Simulation summary

zinc-blende gallium antimonide, Ag interstitial / HSE / minimum Ag–Ga interatomic distance in charge state +1 2.72 Å
boron nitride in F-43m, no. 216, H interstitial next to a substitutional C impurity at the N site, charge -1, spin 1/2, about Cs symmetry, nucleus: N with 4 B at 1.55 to 1.56 Å, 3.61 Å from the atom with the most spin, mean of 2 alike / HSE (remark: this charge is never the stable one) / ¹⁴N Fermi contact hyperfine constant 16.0 MHz / ¹⁴N anisotropic hyperfine constant b (A∥ = a + 2b) 0.47 MHz / ¹⁴N nuclear quadrupole coupling constant -0.28 MHz / asymmetry parameter η 0.05 / net unpaired spin inside the atomic Voronoi polyhedron 0.012 electrons / site-projected net spin of s character (PAW sphere) 0.005 electrons
a-In–Ga–Zn–O with cation ratio In:Ga:Zn = 1:3:6, Zn atom (bonded to 4 O; 2.65 Å from the defect) at an O vacancy (charge 0; the missing O was bonded to 1 Ga and 3 Zn; nearest metals Zn at 1.5 Å, Ga at 1.6 Å, Zn at 2.0 Å, Zn at 2.7 Å and Zn at 3.5 Å) / LAK on r²SCAN geometries (remark: such values missed their lab check; a learned potential made the glass; the sign means little, as η is near 1) / ⁶⁷Zn quadrupole coupling constant (C_Q) 30.1 MHz
carbon in Fd-3m, no. 227, F interstitial, defect charge of -1 / HSE (remark: from a small supercell, whose images affect the defect strongly; rough, as an atom is too loosely held to be harmonic) / bond-stretching force constant k between F and its nearest C neighbor 40.1 eV/Å² / k_stretch(F–C) for the 2nd closest C atom to F 11.4 eV/Å² / F–C bond-stretching force constant k (3rd closest C atom) 13.1 eV/Å² / radial spring constant between fluorine and the 4th to 5th closest carbon atoms 14.0 eV/Å²
Al(acac)(CH3)2 → Al(CH3)2 + acac, all adsorbed on Co(0001), acac: acetylacetonate / harmonic transition-state theory on RPBE//rev-vdW-DF2 (remark: a lower path, on which other bonds change too, may exist; only an estimate, as no saddle converged; further bonds break past the saddle) / lg(k_rev/s⁻¹) at 300 °C, site-normalised, unit coverages 2.7 / log10 of the probability of reaction per surface impingement from the gas at 300 °C -32.5
monoclinic zirconia in P21/c, no. 14, substitutional Mg impurity at the Zr site next to a substitutional Cl impurity at the O site, charge 0, spin 1/2, on the O site with 3 Zr at a mean 2.09 Å, about C1 symmetry, nucleus: O with 3 Zr at 2.06 to 2.17 Å, 2.56 Å from the atom with the most spin / DD-PBE0 on HSE06 geometries (remark: this charge is never the stable one) / isotropic ¹⁷O hyperfine constant A_iso -13.8 MHz / axial component of the ¹⁷O hyperfine tensor, (A∥ − A_iso)/2 -14.8 MHz / net unpaired spin inside the atomic Voronoi polyhedron 0.086 electrons
hydroxylated (0001) surface of hexagonal La2O3 with 10.0 OH groups per nm², surface O atom (bonded to 2 H and La; donating 2 H bonds to O; 0.5 Å above the adsorbate-free surface's top heavy atom) beside reacted acetylacetone (enol) (split into C5H7O2 (on La) and H (on O)), adsorbed at an areal density of 0.83/nm² / r²SCAN ΔSCF on r²SCAN+rVV10 geometries (remark: its lab check passed, but had no case like this; one of several forms of this termination; the surface is metastable, as it has a lower form; the substrate's O line converged slowly; other products may be lower) / initial-state O 1s chemical shift referenced to the substrate signal 2.21 eV
non-crystalline Ga-Zn oxide of metal composition Ga:Zn = 1:2, O atom (bonded to 1 Ga and 3 Zn at 1.88 to 2.04 Å), pristine, quenched model 4 / r²SCAN with semicore states (remark: such values missed their lab check; a learned potential made the glass) / oxygen-17 quadrupolar coupling C_Q -3.45 MHz
one nitrogen atom introduced into the amorphous Ru70Ta30 structure, avg. across cells / r²SCAN on a learned potential's geometries (remark: a learned potential made the glass; too high, as those sites weren't relaxed in DFT) / median site-energy offset above the most stable site, excluding it 1.46 eV
SiHCl3(ads) → SiHCl2(ads) + Cl(ads) on Si-terminated tetragonal WSi2(112), CH3-precovered at 4.8 nm⁻², surface cell area 1.24 nm² / rev-vdW-DF2 (remark: this method missed its lab check on clean surfaces' barriers; the barrier may be too high, as the path starts above the reactants' lowest state; the layer rearranges into a higher form than its reference, and a lower one may exist) / intrinsic activation energy of the surface step, from the adsorbed reactant 1.66 eV / TS energy vs. gas-phase reactant 1.39 eV / coverage-induced shift of the transition-state energy from its clean-surface value, both relative to the gas phase 1.27 eV
the reaction MoCl5* → MoCl4* + Cl* on Si-terminated tetragonal MoSi2(112) precovered with 5.6 I per nm², 1.24 nm² cell / rev-vdW-DF2 (remark: this method puts whole depositions too far uphill; the surface itself rearranges; the layer rearranges into a higher form than its reference, and a lower one may exist; the search may have missed a lower arrangement of the layer) / reaction energy with each species adsorbed separately -0.11 eV
Ca/Zr co-doped SrTiO3 perovskite (1 Ca replacing Sr and 1 Zr replacing Ti per 8 f.u.), one SQS realization, zero-stress geometry, s.g. P1, a ≤ b ≤ c in pseudocubic notation / r²SCAN+rVV10 (remark: not checked against measurements) / lattice parameter a 3.916 Å / b-axis lattice constant 3.917 Å / lattice parameter c 3.923 Å / volume per f.u. 60.18 Å^3
rearranged form of fluorinated wurtzite ZnO(10-10), with F, after replacing 1.5 O per nm² by 2 F each, reaction O(surface) + 2 HF(g) → 2 F(surface) + H2O(g), 1.34 nm² cell / HSE06//r²SCAN+rVV10 (remark: not checked against measurements; a rebuilt layer, which a real surface needn't reach) / average reaction energy from zero to this coverage -0.28 eV / mean ΔE_rxn from 0.7 nm⁻² up to this coverage 0.09 eV
gaseous MoOS, name: oxosulfidomolybdenum / binary-encounter-Bethe (BEB) theory on Hartree-Fock orbitals with an ωB97M-V threshold (remark: not checked against measurements) / k_ion (Maxwellian electrons, k_BT = 2 eV) 3.9e-16 m³/s / k_ion (Maxwellian electrons, k_BT = 3 eV) 2.7e-15 m³/s
gas-phase protolysis TiCpCl3 + HBr → TiCpBrCl2 + HCl / ωB97X-D3(BJ) / Ti–Cl interatomic distance for the bond that reacts in the first reactant 2.21 Å / MBO of the reacting Ti–Cl bond in reactant 1 1.14 / Hirshfeld charge of Ti in the first reactant 0.35 e / internuclear distance of the reacting H–Br bond in the second reactant 1.42 Å / Mayer bond order (MBO) of the reactive H–Br bond in the second reactant 0.99
orthorhombic antipolar HfO2 (space group No. 61, Pbca) containing lanthanum on 6.25% of its cation sites and charge-balancing oxygen vacancies on 1.56% of its O sites, epitaxially strained to the (111) plane of the polar phase at -3% biaxial strain, in its own lowest-energy orientation, single Hf30La2O63 SQS / r²SCAN+rVV10 (remark: not checked against measurements) / total energy relative to the ferroelectric orthorhombic (Pca2_1) film -5.4 meV per formula unit
gaseous MnCp(CO)2(CNMe), name: dicarbonyl(cyclopentadienyl)(methyl isocyanide)manganese / binary-encounter-Bethe (BEB) theory on Hartree-Fock orbitals with an ωB97M-V threshold (remark: not checked against measurements; its ionization threshold is unsure) / k_ion (Maxwellian electrons, k_BT = 2 eV) 1e-15 m³/s / k_ion (Maxwellian electrons, k_BT = 3 eV) 5.8e-15 m³/s / k_ion (Maxwellian electrons, k_BT = 5 eV) 3.2e-14 m³/s / k_ion (Maxwellian electrons, k_BT = 10 eV) 1.6e-13 m³/s
Mo-site Nb in amorphous MoN, site average / r²SCAN (remark: not checked against measurements; a learned potential made the glass) / substitutional formation energy referenced to bulk Nb and bulk Mo -1.18 eV
a-In–Ga–Zn–O with cation ratio In:Ga:Zn = 2:1:3, O atom (bonded to 2 In and 1 Zn; 3.83 Å from the defect) at an O vacancy holding one H (charge +1; as H on metal; the missing O was bonded to 3 In; nearest metals In at 2.1 Å, In at 2.2 Å, In at 2.6 Å, Ga at 2.7 Å and Ga at 3.2 Å) / r²SCAN (remark: such values missed their lab check; a learned potential made the glass) / oxygen-17 quadrupolar coupling C_Q 4.60 MHz / electric field gradient asymmetry parameter 0.65
layered hexagonal (held flat) AlN with Y on 16.7% of the cation sites, with the dopants filling whole columns along c, stress-free, Al40Y8N48 cell / HSE06 on r²SCAN+rVV10 geometries (remark: this method missed its lab check) / calculated bandgap (counting any defect levels) 2.74 eV
gas-phase DEA of Nb(tBu)Cl4 yielding NbCl4⁻ and a neutral tBu radical / r²SCAN-D4//ωB97X-D3(BJ) (remark: not checked against measurements) / thermodynamic energy threshold E_thr at 0 K -1.31 eV
β-Si3N4(0001) with 6.0 NH2 and 6.0 NH per nm², band of the symmetric Si-Cl stretch of Cl bonded to Si (mixed with the skeletal bend at SiH bonded to two Cl and N; one mode per cell) at the reacting site after the step N-H* + SiHCl3 → N-SiHCl2* + HCl, 1.5 nm² cell / rev-vdW-DF2 (remark: the product may have lower forms) / average length of the stretching bonds 2.082 Å
transition state of the gas-phase ligand metathesis of MoI4 with Zn(C2H5)2 yielding Mo(C2H5)I3 and Zn(C2H5)I, on the triplet potential energy surface / ωB97X-D3(BJ) / magnitude of ν_imag 35 cm^-1 / Mo–Zn bond length (additional bond between the reactants) 2.72 Å / order of the additional molybdenum-zinc bond between the two reacting species from Mayer analysis 0.21 / I–Zn bond length (additional bond between the reactants) 2.87 Å / order of the additional iodine-zinc bond between the two reacting species from Mayer analysis 0.20 / total Hirshfeld charge of the reactant 1 fragment 0.01 e
layered hexagonal AlN co-doped with 16.7 cat% Zn and 16.7 cat% Zr, held flat, ε_xx = ε_yy = 0% referred to the wurtzite phase's (0001) plane, one SQS realization, Al32Zn8Zr8N48 / HSE06 on r²SCAN+rVV10 geometries (remark: not checked against measurements) / energy referenced to the wurtzite film 310.2 meV per formula unit